DFT results

YAl2InO6 (R-3); PBEsol; bulk modulus K: 154 GPa
PbSiGe4 (#9); PET-OMat-S (machine-learned potential); bulk modulus K: 52 GPa
LuCsO2 (#166); PBEsol; bulk modulus K: 92 GPa
CrTiN (#129); HSE06; bulk modulus K: 293 GPa
HfSiGe2O8 (C2/m); PBEsol; bulk modulus K: 236 GPa
K3TlIn2I6 (Cm); PBEsol; bulk modulus K: 15 GPa
FeMnPt3Ni4 (Imm2); PBEsol; bulk modulus K: 219 GPa
Ti3VC2 (R-3m); PBEsol; bulk modulus K: 162 GPa
FrK3Br4 (Cmmm); PET-MAD-S 1.6 (machine-learned potential); bulk modulus K: 12 GPa
AsNO (#24); PBEsol; bulk modulus K: 39 GPa
YPd2Ag4 (I4/mmm); PET-OMAD-S (machine-learned potential); bulk modulus K: 120 GPa
ZnHg3SSeTe2 (Cm); PET-OMAD-S (machine-learned potential); bulk modulus K: 48 GPa
B3AlAsSb3 (#160); PBEsol; bulk modulus K: 78 GPa
Ga2AuAg3La2Mg2 (#5); PBEsol; bulk modulus K: 69 GPa
CdSiBr6 (R-3); PET-MAD-S 1.6+D3(BJ) (machine-learned potential); bulk modulus K: 33 GPa
AlSiTe3 (#12); rVV10; bulk modulus K: 29 GPa